With DFT (PBEsol), we obtain for a boron atom occupying a carbon lattice site (BC) (next to 3 Ta and 3 W) in TaWMo2C4 (#156) (1-in-16 replacement) a density of states within about 0.4 eV of the Fermi level of 0.386 states/eV per atom. With WC, we obtain for an iodine atom occupying a selenium lattice site (ISe) in kesterite CZTSe (1-in-20 replacement) (remark: doubtful: it includes the strain energy of another functional's geometry) a substitution energy of 0.10 eV. With SG4, we obtain for BeCu2I4 (I-42m) a mean electronic relative permittivity of 5.190, a long-wavelength refractive index (mean over directions) of 2.278 and a birefringence (extraordinary less ordinary index) of -0.007. Calculations on the (110) surface of Rh7In3 (#12) (d_slab = 7.7 Å) with HSE06 hybrid DFT (remark: doubtful: it includes the strain energy of another functional's geometry) yield a surface energy of 1.83 J/m2. With DFT (PBEsol), we obtain for the (111) surface of L12 Pt3In (#221) (d_slab = 9.2 Å) a calculated band gap of 0.00 eV. In experiments on bulk Pt3In (Cu3Au type, Pm-3m), the band gap is 0 eV (a metal, no gap). Calculations on Co3Zn (P4/mmm) with PBEsol+DMFT yield a largest lasting moment of a d shell in the paramagnet of 0.871 μB, a largest instantaneous moment of a d shell of 1.643 μB and a mass enhancement of the quasiparticles of 2.470. With HSE06 hybrid DFT, we obtain for Hf3Zr4TaN8 (P3m1) a density of states within about 0.4 eV of the Fermi level of 0.207 states/eV per atom. With PET-MAD-S 1.6 (machine-learned potential), we obtain for Ti4N3 (#139) a formation energy of -1.84 eV/atom. With r2SCAN meta-GGA, we obtain for the (100) surface of SnGe2 (#12) (9.0 Å slab, dangling bonds saturated with H) a distance between the film's outermost nuclei other than H of 7.554 Å and a shortest distance between two atoms other than H of 2.430 Å. With r2SCAN+SOC, we obtain for the (11-20) surface of HfZr2TiN4 (#187) (d_slab = 7.7 Å) a density of states within about 0.2 eV of the Fermi level of 0.469 states/eV per atom. With r2SCAN+SOC, we obtain for the (100) surface of ZrNi2Al5 (#139) (d_slab = 6.0 Å) a density of states within about 0.2 eV of the Fermi level of 0.386 states/eV per atom. With DFT (PBEsol), we obtain for an yttrium atom occupying a zirconium lattice site (YZr) in Ba3Zr2TaO9 (#164) (1-in-4 replacement) a density of states within about 0.4 eV of the Fermi level of 0.141 states/eV per atom. With OFR2, we obtain for a neutral niobium vacancy defect (VNb) in Sr2NbO4 (#139) (35-atom simulation cell, with respect to the elemental phases) (remark: doubtful: it includes the strain energy of another functional's geometry) a formation energy of 0.99 eV. With r2SCAN meta-GGA, we obtain for a nickel atom occupying a copper lattice site (NiCu) (site 1 of 2) in Zr2PtPdCu2In2 (#115) (1-in-8 replacement) a lattice constant a of 4.595 Å, a lattice constant c of 6.494 Å, a mean distance from the doped site to its 8 nearest neighbours of 2.790 Å and a change in volume per atom of -0.264 %. With DFT (PBEsol), we obtain for CoGa2 (#63) a density of states within about 0.4 eV of the Fermi level of 0.418 states/eV per atom, a shear modulus (Hill average) of 66.72 GPa, a Young's modulus (Hill average) of 173.8 GPa, a Poisson's ratio (Hill average) of 0.302, a longitudinal speed of sound in a polycrystal of 5.350 km/s and a transverse speed of sound in a polycrystal of 2.848 km/s. With DFT (PBEsol), we obtain for the (110) surface of RbSb2Se4 (#2) (d_slab = 10.6 Å) an ionization energy of 4.47 eV. Calculations on Ag4Hg2Sn2SOTe6 (#8) with HSE06 hybrid DFT yield a calculated band gap of 0.63 eV. With optB86b-vdW, we obtain for a (010)-oriented film of K2N2Cl (slab thickness of about 8 Å, surface indexed in the ordered cell) a work function of 1.88 eV. With SCAN, we obtain for the (100) surface of Pb2SnSSe2 (Imm2) (4.2 Å film) (remark: doubtful: it includes the strain energy of another functional's geometry) a surface energy of 0.21 J/m2. Calculations on the (110) surface of TaNb2Mo3 (#38) (d_slab = 7.8 Å) with r2SCAN meta-GGA yield a mean distance to the nearest neighbour of 2.610 Å, a distance between the film's outermost nuclei of 6.448 Å and a shortest distance between two atoms of 2.498 Å. With r2SCAN+rVV10, we obtain for the (100) surface of Nb6NiCu (#139) (d_slab = 9.3 Å) a work function of 4.51 eV. Calculations on a neutral arsenic vacancy defect (VAs) (next to 2 Al and 2 In) in InAl3P2As2 (#38) (32-atom simulation cell, with respect to the elemental phases) with rVV10 (remark: doubtful: it includes the strain energy of another functional's geometry) yield a formation energy of 1.95 eV. Calculations on the (10-10) surface of Ti6InSb2 (#189) (d_slab = 18.8 Å) with r2SCAN meta-GGA yield a density of states within about 0.2 eV of the Fermi level of 0.958 states/eV per atom. With GFN1-xTB (tight binding), we obtain for GeSi2 (Amm2) a calculated widest gap near the Fermi level of 0.225 eV and a calculated gap between filled and empty levels of 0.225 eV.